Simulation summary

compound & space group & case & theory & remark & surface energy [J/m^2] \\
\hline
potassium copper niobium selenide (K2CuNbSe4) & Fddd & (010) surface plane, t_film = 10.0 Å & BEEF-vdW & doubtful: it includes the strain energy of another functional's geometry & 0.30 \\
Cu2HfS2Se & C2/m & (001) surface plane, t_film = 6.6 Å & DFT (PBEsol) & - & 0.45 \\
Hf-Ni-Sn compound Hf4NiSn & P4/mcc & (101) surface plane, t_film = 4.2 Å & SevenNet-0 (machine-learned potential) & - & 1.50 \\
CdHg4SSe4 & I-4m2 & (100) surface plane, t_film = 8.6 Å & DFT (PBEsol) & - & 0.22 \\